1. breakup of surface-bound CCHCHCCHC into adsorbed CHCCHCHC and a C adatom on the (111) face of rhodium already carrying 6.0 oxygen atoms per square nanometer, 1.01 nm² cell: r2SCAN+rVV10//rev-vdW-DF2 (remark: not checked against measurements; the slab's lower magnetic state isn't used) energy of reaction with all species adsorbed separately 0.24 eV
2. reaction Mo(acac)3(g) + 9/4 Zn(C2H5)2(g) → Mo(s) + 9/4 Zn(g) + 9/4 CHCCCH(g) + 9/2 C2H4(g) + 6 CO(g) + 21/2 H2(g), acac: acetylacetonate: rev-vdW-DF2 (remark: this method missed its lab check, putting depositions too far uphill) electronic energy of reaction 25.53 eV, reaction free energy ΔG(T = 200 °C, p_i = 1 bar for each gas) 7.75 eV, reaction free energy ΔG(T = 300 °C, p_i = 1 bar for each gas) 4.66 eV, reaction free energy ΔG(T = 400 °C, p_i = 1 bar for each gas) 1.57 eV
3. gas-phase reaction Hf(N(CH3)2)4 → Hf(CH3NCH2)(N(CH3)2)2 + HN(CH3)2: PBE0-D3(BJ) (remark: not checked against measurements) Δ_rH(298 K) 247.4 kJ mol⁻¹, reaction entropy ΔS at T = 298 K and p = 1 bar 170 J/(mol K)
4. elemental tantalum (space group Im-3m), in biaxial tension in (111), equal strains in the plane, free along its normal: DFT-r2SCAN (remark: not checked against measurements; in r2SCAN an instability sets in before the peak) theoretical biaxial strength at the first true-stress peak 35.5 GPa, biaxial engineering strain at peak stress 26 %, theoretical strength as a fraction of the biaxial elastic modulus 0.120
5. 3-atom palladium cluster on the (100) surface of copper, lowest form found, unreacted with the surface: r2SCAN+rVV10 (remark: this method missed its lab check) energy gain per atom on clustering of isolated adatoms (positive if clustering is favourable) 0.20 eV, dissociation energy for loss of one atom as an isolated adatom 0.34 eV, E_b/n relative to isolated gas-phase atoms (positive = bound) 4.18 eV
6. the product complex of the gas-phase ligand exchange RhCl(PF3)2 + AlH3 → RhH(PF3)2 + AlH2Cl, singlet: ωB97X-D3(BJ) distance between the Rh and Cl atoms whose bond is broken in the reaction 3.93 angstrom, Mayer bond order for the rhodium–chlorine bond that undergoes cleavage in the reaction 0.02, distance between the Al and H atoms whose bond is broken in the reaction 1.81 angstrom, Mayer bond order for the aluminum–hydrogen bond that undergoes cleavage in the reaction 0.43, Rh–H separation for the bond created by the reaction 1.69 angstrom, Mayer bond order of the Rh–H bond formed in the reaction 0.48
7. gaseous TeOBr2, name: dibromooxotellurium: ωB97M-V//ωB97X-D3(BJ) (remark: not checked against measurements) vertical ionization potential 10.18 eV, adiabatic ionization energy 9.90 eV, electron affinity (vertical) 1.25 eV, adiabatic electron affinity E_ea 2.87 eV, anion vertical electron detachment energy (VEDE) 4.31 eV
8. Langmuir–Hinshelwood step cyclo[CH(O)CHCHCHCH](a) + O(a) → cyclo[CCH(O)CHCHCH](a) + OH(a) over Ru(10-15): r2SCAN+rVV10//rev-vdW-DF2 (remark: the same calculation in rev-vdW-DF2 missed its lab check) activation energy E_a (reference: reactants adsorbed separately) 1.57 eV
9. Pca2_1 HfO2 (101) slab in vacuum (8 cation layers), polar axis c, with 1 × (NH2⁻ added on the positive face and H⁺ added on the negative face) per 36 Å² cell: r2SCAN+rVV10 (remark: not checked against measurements) avg. bond length (cation layer no. 7 from the +P surface) 2.124 angstrom, avg. bond length (cation layer no. 8 from the +P surface) 2.065 angstrom
10. AlN(10-10) slab whose top Al atoms each carry one NH2 and whose top N atoms each carry one H, reaction N-AlMeCl* + H → N-AlCl(CH2)* + H2 (hydrogen abstraction by a radical; following N-H* + AlMe2Cl → N-AlMeCl* + CH4; the grafted Al is bonded to one N and one NH2 of the surface), 0.93 nm² cell: RPBE//r2SCAN+rVV10 (remark: not checked against measurements) activation energy from the adsorbed state 0.11 eV, E(TS) − E(separated reactants) 0.21 eV, reverse activation barrier E_a,r with respect to the adsorbed products 0.45 eV, overall activation energy (maximum energy increase from any state to any later state, including desorption) 0.21 eV
11. adsorbate-free Co(0001) surface, ordered monolayer of the alcohol C4H10O (R-OH → RO* + ½ H2, R = butyl), 3.81 molecules per nm², 1 per cell: rev-vdW-DF2 (remark: this kind of calculation missed its lab check; such tilts were far too large) chain tilt with respect to the substrate normal 51 degrees
12. a regular O atom near the interface of amorphous Al2O3 on bixbyite In2O3(001), 5.1 Å into the amorphous Al2O3 from interface 2, total charge +1, reaction: O-H → H on another O, sought towards the channel's middle: r2SCAN + harmonic transition-state theory (remark: one path at one site in one model; only H's modes are counted; no tunnelling; not checked against measurements) ratio of reverse rate constants for H and D, k_r(H)/k_r(D), at 125 °C 3.6, ratio of reverse rate constants for H and D, k_r(H)/k_r(D), at 400 °C 2.4
13. TiN(111)/m-HfO2(001)/TiN(111) stack, mean line of the regular Ti atoms inside the electrode in a stack: r2SCAN ΔSCF (remark: one small model of the interface) Ti 2p3/2 BE (vs. E_F, calibrated to one measured line) 455.21 eV
14. diamond cubic elemental silicon (space group Fd-3m), Co_i, charge +1, spin 1, about Td symmetry, nucleus: Si with 4 Si at 2.35 to 2.36 Å, 4.73 Å from the atom with the most spin, mean of 4 alike: PBEsol on HSE06 geometries spin density integrated over the atom's Voronoi cell -0.001 electrons
15. GaO + Br⁻ channel of DEA to gaseous GaOBr: ωB97M-V//ωB97X-D3(BJ) (remark: not checked against measurements) thermochemical onset at 0 K -0.24 eV
16. MoSi2 (space group I4/mmm), free-standing 1.13 nm thick (110) film, 5 atomic layers, with 5.6 N atoms/nm² adsorbed in an ordered layer on the top face, 300 K, current along [1-10]: RPBE on rescaled r2SCAN geometries (remark: not checked against measurements) ballistic conductance per unit width at E − E_F = -0.2 eV 2.86 G₀/nm, ballistic conductance per unit width at E − E_F = -0.1 eV 2.82 G₀/nm, ballistic conductance per unit width at E − E_F = +0.1 eV 4.66 G₀/nm, ballistic conductance per unit width at E − E_F = +0.2 eV 5.07 G₀/nm